Computed values

PBEsol gives Nd-doped wurtzite GaN with Nd on 25% of cation sites (stress-free, one quasi-random Ga36Nd12N48 cell) (remark: not checked against measurements) an a lattice parameter of 3.367 angstrom and a lattice parameter c of 5.358 angstrom.
r2SCAN+rVV10 gives a shorted capacitor of wurtzite Al0.67Sc0.33N (0001) between Mo(110) electrodes (8 cation planes thick, ordered alloy with zigzag chains of the rarer cation, bcc Mo strained to fit the film, abrupt single-domain model, with 2/3 N added for each outermost cation at its top interface, polarized toward the top interface, planes counted from the interface that the polarization points away from) (remark: not checked against measurements) an out-of-plane polar offset Δz(cation–anion) at cation plane 7 of 0.51 angstrom and an out-of-plane polar offset Δz(cation–anion) at cation plane 8 of 0.56 angstrom.
r2SCAN+rVV10 predicts that an MFM capacitor at V = 0 (film: Pca21 Hf0.5Zr0.5O2 (001), both electrodes: Mo (110)) (8 cation planes thick, ordered alloy, bcc Mo strained to fit the film, abrupt single-domain model, polarization counted from cubic fluorite, with 1/2 O added and 1/2 H added for each outermost cation at its top interface, polarized away from the top interface) (remark: not checked against measurements) has a Δ(E_CBM − E_F) at the top interface relative to the stoichiometric termination of 0.19 eV.
LAK ΔSCF on r2SCAN geometries gives an O atom (neighbours Zn at 1.89 Å (which has 3 O), Zn at 1.94 Å (3 O), Zn at 1.99 Å (4 O), In at 2.23 Å (6 O); 3.45 Å from the defect) at an O vacancy (charge +2; the missing O was bonded to 4 Zn; nearest metals Zn at 2.1 Å, Zn at 2.5 Å, Zn at 2.6 Å, Zn at 2.7 Å and Zn at 3.7 Å) in non-crystalline In-Zn oxide of metal composition In:Zn = 1:5 (remark: not checked against measurements; a learned potential made the glass; includes a lasting rearrangement of the glass; without the cell's charged background, about 0.2 eV higher per unit of positive charge) an O 1s core-level binding energy shift relative to the O average in the defect-free film of 0.68 eV.
CCSD(T)//PBE0-D3(BJ) predicts that the gas-phase reaction Ti(MeCp)H3 → Ti(MeCp)H2 + H (remark: not checked against measurements) has a ΔH_diss(298 K) of the bond of 248.3 kJ mol⁻¹.
ωB97X-D3(BJ) gives gaseous Ir(OMe)3⁺ (doublet, cation of: trimethoxoiridium) an Ir partial atomic charge (Hirshfeld) of 0.69 e, a least positive Hirshfeld partial charge on a methoxide ligand of 0.09 e, a most positive Hirshfeld fragment charge of a methoxo (OCH₃) ligand of 0.12 e, a Hirshfeld atomic spin population of iridium of 0.78, a lowest sum of Hirshfeld atomic spin populations over one methoxido ligand of 0.04 and a maximum Hirshfeld spin on an individual OCH₃ fragment of 0.13.
PBEsol ΔSCF on r2SCAN+rVV10 geometries gives a C atom (bonded to 3 H and Ga; one of 3 alike) of intact adsorbed GaMe3 on a-Al2O3 functionalized with OH at 7.2 groups/nm² (coverage 0.90 per nm²) (remark: not checked against measurements; one small patch, and a learned potential made the glass; the surface is metastable, as it has a lower form; a bond of the surface opens) a C 1s binding energy shift with respect to C bound to 3 H and one Ga in gaseous trimethylgallium of -1.45 eV.
PBEsol predicts that anti-CdI2-type Ti2O (r2SCAN structure) has a ρ₀λ product along a (constant mean free path approximation) of 21.4 ×10⁻¹⁶ Ω m², a ρ₀λ product along c (constant mean free path approximation) of 10.8 ×10⁻¹⁶ Ω m² and a ρ·λ (constant-MFP model, with ρ taken as 3/Tr σ) of 16.1 ×10⁻¹⁶ Ω m².
RPBE gives H2O2 on the clean TiN(111) surface, Ti-terminated (coverage 1.08 per nm², reacted: split into 2 × OH (on Ti), 1 O-O bond opened) (remark: the same calculation in r2SCAN+rVV10 missed its lab check; the slab's magnetism is unchecked) a reaction energy for chemisorption from the gas, with reaction at the surface (negative = exothermic) of -7.73 eV.
rev-vdW-DF2 gives Ru-for-Pt substitution in a freestanding 1T-phase PtS2 monolayer (remark: a lower bound, as the guest's own compounds aren't counted; not checked against measurements) an E^f[D^0] at the Pt-rich limit, with hcp Ru as the Ru reservoir of 1.18 eV and an E^f[D^0] at the S-rich limit, with hcp Ru as the Ru reservoir of 0.19 eV.
r2SCAN with semicore states predicts that a Zn atom (bonded to 4 O at 1.92 to 2.22 Å) in non-crystalline In–Ga–Zn oxide with [In]:[Ga]:[Zn] = 1:3:2 (defect-free, quenched sample 7) (remark: such values missed their lab check; a learned potential made the glass) has a zinc-67 quadrupolar coupling C_Q of 37.8 MHz.
HSE06-D3(BJ)//r2SCAN+rVV10 gives the reaction N-H* + MoF6 → N-MoF5* + HF on a-Si2N2O (NH2: 1.7 nm⁻², OH: 3.4 nm⁻², NH: 3.4 nm⁻²) (1.18 nm² cell) (remark: not checked against measurements; its edge-sharing tetrahedra may be unusually reactive; one patch of a glass that a learned potential made; other bonds change too; the adsorbed by-product has given its proton to another atom; the slab has a lower form) a ΔE_rxn (separated reactants → adsorbed products) of -1.24 eV and a desorption energy E_des of the gas-phase product of 1.06 eV.
r2SCAN predicts that an H atom (neighbours In at 1.97 Å (which has 4 O), In at 2.01 Å (5 O); nearest O at 2.77 and 2.91 Å) at an O vacancy holding one H (charge -1; as H on metal; the missing O was bonded to 3 In; nearest metals In at 2.1 Å, In at 2.2 Å, In at 2.4 Å, Ga at 2.9 Å and In at 3.5 Å) in non-crystalline In–Ga–Zn oxide with [In]:[Ga]:[Zn] = 10:1:1 (remark: such values missed their lab check, which had only other elements; a learned potential made the glass; it may ionize in a larger cell; metals trap two of the electrons, and in HSE06 such forms are almost never as stable as charge +1; includes a lasting rearrangement of the glass) has a ²H quadrupolar coupling constant (C_Q) of 0.041 MHz and a quadrupolar asymmetry parameter η_Q of 0.38.
LAK on r2SCAN geometries predicts that an O atom (bonded to 1 In, 1 Ga and 1 Zn; to 2 In, 1 Ga and 1 Zn without the defect; 2.92 Å from the defect) at an O vacancy (charge +2; the missing O was bonded to 1 In, 1 Ga and 1 Zn; nearest metals Zn at 2.3 Å, Zn at 2.8 Å, Ga at 3.0 Å, Ga at 3.0 Å and In at 3.2 Å) in amorphous InGaZnO4 (cooled at 3 K/ps) (remark: such values missed their lab check; a learned potential made the glass) has an electric quadrupole coupling constant C_Q of the O-17 nucleus of 5.20 MHz.
PBE0-D3(BJ) predicts that gaseous GaBr3(NH3) has a dipole moment of the molecule, μ of 5.80 D, a HOMO level of -7.96 eV, a calculated H-L gap of 6.57 eV, a ZPE of 109.8 kJ mol⁻¹, a molar entropy under standard conditions of pressure, 298 K of 413 J/(mol K) and a harmonic vibrational frequency of the most intense IR band of 1250 cm-1.
HSE06 predicts that V(Ga)-F(i) in GaN (charge -1, spin 1/2, about C1 symmetry, nucleus: F with 1 N at 1.44 Å, part of the defect, 2.51 Å from the atom with the most spin) (remark: in a test radical the isotropic part was over 25% off the all-electron value) has an a_iso(¹⁹F) of 80.5 MHz and a ¹⁹F dipolar hyperfine coupling T (A∥ = A_iso + 2T) of 36.3 MHz.